orthorhombic Ni3Cu [Pmm2, No. 25] by r²SCAN -> ⟨ε2^inter⟩ (800–2500 nm) 42
L10 PdZn [P4/mmm, No. 123] by r²SCAN -> ⟨ε2^inter⟩ (800–2500 nm) 12